{"formula": "WPoOCl₆", "sg": "#5", "xc": "r2SCAN+rVV10", "V/N [Å³ per atom]": 26.0}